First-principles data

compound	space group	system	theory	remark	result
Ga₂S₂Se	#44	-	DFT-r2SCAN	-	bulk modulus K 37 GPa
W-Ru-Ni compound WRuNi₂	#119	-	DFT-r2SCAN	-	density of states within about 0.2 eV of the Fermi energy 0.791 states/eV per atom; ⟨vF⟩ 3.030 10⁵ m/s; direction-averaged ωp 4.522 eV; intraband plasma frequency ωp (E ∥ ab) 4.273 eV; c-axis unscreened plasma energy 4.981 eV; orientationally averaged ρλ figure of merit 10.10 10⁻¹⁶ Ω m²
Sr₂CoZnO₂Se₂	#156	ε = -1.5% along [11-20], all other strain components zero	DFT-PBEsol	not the ground state; doubtful: the k-mesh, or the interpolation on it, may be too coarse	highest spin moment of any atom 2.101 Bohr magnetons
strontium magnesium silver silicide SrMgAg₂Si₂	#12	-	HISS	-	density of states within about 0.4 eV of the Fermi energy 0.323 states/eV per atom
calcium magnesium selenide CaMg₂Se₃	#71	at the lattice parameters of CaMg₂S₃	DFT-HSE06	-	computed electronic band gap 3.25 eV
Rb2YGaBr6	R-3	-	DFT-r2SCAN	-	lowest optical phonon frequency at Γ (imaginary shown as negative) 11.05 1/cm; ε∞ (isotropic average) 3.290; long-wavelength index of refraction (isotropic average) 1.814; birefringence Δn (ne − no) -0.034
MnV3Se8	P-3m1	-	r2SCAN+rVV10	-	net magnetization 0.53 μ_B/atom
Sr-Ca-Au compound SrCaAu₂	#225	-	DFT-HSE06	without LO-TO splitting	maximum zone-center phonon frequency (no LO-TO splitting) 165 1/cm
yttrium tantalum nitride YTaN₂	#166	-	DFT-PBEsol	-	Debye temperature derived from elastic moduli 552.4 K
wurtzite SiGe	P63mc	-	DFT-PBEsol	-	average volume per atom 21.2 Å³ per atom
rubidium gold hafnium sulfide Rb₂Au₂HfS₄	#21	-	DFT-PBEsol	without LO-TO splitting	maximum zone-center phonon frequency (no LO-TO splitting) 354 1/cm
CaZnO2	I41/amd	-	DFT-r2SCAN	-	theoretical density 4.794 g cm⁻³; nearest-neighbor distance averaged over all atoms 2.080 Å; unit-cell parameter a 4.690 Å; lattice constant c 8.656 Å; average distance from the Ca site to its 6 nearest neighbors 2.345 Å